{"compound": "Z phase (CrTaN)", "method": "DFT (PBEsol)", "shear modulus G [GPa]": 187, "elastic modulus [GPa]": 471}
{"compound": "NiPd4Se", "space_group": "Cmmm", "method": "DFT (PBEsol)", "shear modulus G [GPa]": 42, "elastic modulus [GPa]": 117}
{"compound": "Cs2BaI4", "space_group": "C2", "method": "DFT (r2SCAN)", "shear modulus G [GPa]": 6, "elastic modulus [GPa]": 15}
{"compound": "WRe3C2", "space_group": "P-3m1", "method": "DFT (r2SCAN)", "shear modulus G [GPa]": 251, "elastic modulus [GPa]": 625}
{"compound": "Ca3AsP", "space_group": "R3c", "method": "DFT (r2SCAN)", "shear modulus G [GPa]": 20, "elastic modulus [GPa]": 51}
{"compound": "Ta2ReC2", "space_group": "I4/mmm", "method": "DFT (PBEsol)", "shear modulus G [GPa]": 199.5, "elastic modulus [GPa]": 497}
{"compound": "Mn3Ni2Be20Al5", "space_group": "C2", "method": "DFT (PBEsol)", "shear modulus G [GPa]": 146.2, "elastic modulus [GPa]": 332}
{"compound": "Rh2Se3", "space_group": "R-3c", "method": "r2SCAN+rVV10", "shear modulus G [GPa]": 62, "elastic modulus [GPa]": 160}
{"compound": "Ni3Pb2S2", "space_group": "R-3m", "method": "DFT (r2SCAN)", "shear modulus G [GPa]": 27, "elastic modulus [GPa]": 73}
{"compound": "Li2CdGe", "space_group": "Fm-3m", "method": "DFT (r2SCAN)", "shear modulus G [GPa]": 17, "elastic modulus [GPa]": 45}
{"compound": "CoMnTe2", "space_group": "P-4m2", "method": "r2SCAN+rVV10", "shear modulus G [GPa]": 16, "elastic modulus [GPa]": 38}
{"compound": "NiNb2N3", "space_group": "P6_3/mcm", "method": "DFT (r2SCAN)", "shear modulus G [GPa]": 172, "elastic modulus [GPa]": 433}
{"compound": "CdCr2Te2", "space_group": "P-4m2", "method": "DFT (r2SCAN)", "shear modulus G [GPa]": 7, "elastic modulus [GPa]": 19}
{"compound": "HgAs2O6", "space_group": "P-31m", "method": "r2SCAN+rVV10", "shear modulus G [GPa]": 48, "elastic modulus [GPa]": 129}
{"compound": "Rb3Fe2GaO6", "space_group": "P2_1", "method": "DFT (r2SCAN)", "shear modulus G [GPa]": 26, "elastic modulus [GPa]": 69}
{"compound": "NbV5Hg2", "space_group": "P-4m2", "method": "DFT (r2SCAN)", "shear modulus G [GPa]": 64, "elastic modulus [GPa]": 165}
{"compound": "Fe3Ge2Si", "space_group": "P6/mmm", "method": "DFT (r2SCAN)", "shear modulus G [GPa]": 76, "elastic modulus [GPa]": 188}
{"compound": "Y2Fe2GaGe2Si", "space_group": "Amm2", "method": "DFT (r2SCAN)", "shear modulus G [GPa]": 59, "elastic modulus [GPa]": 149}
{"compound": "TiTaNb3Te2Se6", "space_group": "P6_3/mmc", "method": "DFT (PBEsol)", "shear modulus G [GPa]": 58, "elastic modulus [GPa]": 139}
{"compound": "Cu2NiV2O8", "space_group": "C2/m", "method": "r2SCAN+U", "shear modulus G [GPa]": 50, "elastic modulus [GPa]": 130}
{"compound": "SbC2N2F5", "space_group": "Cmcm", "method": "r2SCAN+rVV10", "shear modulus G [GPa]": 7, "elastic modulus [GPa]": 18}
{"compound": "Ti3Ta3Mn6Ge2Si4", "space_group": "P-62m", "method": "DFT (r2SCAN)", "shear modulus G [GPa]": 93, "elastic modulus [GPa]": 231}
{"compound": "Cs3Mn2Se4", "space_group": "C2/c", "method": "DFT (r2SCAN)", "shear modulus G [GPa]": 5, "elastic modulus [GPa]": 13}
{"compound": "Rb2SCl4", "space_group": "I4/mmm", "method": "r2SCAN+rVV10", "shear modulus G [GPa]": 9, "elastic modulus [GPa]": 21}
{"compound": "CuBe4O5", "space_group": "Imma", "method": "r2SCAN+U", "shear modulus G [GPa]": 117, "elastic modulus [GPa]": 297}
{"compound": "Ti5GeSb2", "space_group": "I4/mcm", "method": "DFT (r2SCAN)", "shear modulus G [GPa]": 71, "elastic modulus [GPa]": 180}
{"compound": "CsFeSe2", "space_group": "C2/c", "method": "DFT (r2SCAN)", "shear modulus G [GPa]": 11, "elastic modulus [GPa]": 29}
{"compound": "La2MoO5", "space_group": "Pnma", "method": "DFT (r2SCAN)", "shear modulus G [GPa]": 18, "elastic modulus [GPa]": 50}
{"compound": "CaZrP2", "space_group": "R-3m", "method": "DFT (r2SCAN)", "shear modulus G [GPa]": 59, "elastic modulus [GPa]": 144}
{"compound": "Sr3As4O12I2", "space_group": "R-3", "method": "r2SCAN+rVV10", "shear modulus G [GPa]": 27.5, "elastic modulus [GPa]": 69.4}
{"compound": "Sc2V6Ru16ZnGe3Sb4", "space_group": "R-3m", "method": "DFT (r2SCAN)", "shear modulus G [GPa]": 119, "elastic modulus [GPa]": 304}
{"compound": "SnReCl6", "space_group": "P-3", "method": "r2SCAN+rVV10", "shear modulus G [GPa]": 5, "elastic modulus [GPa]": 13}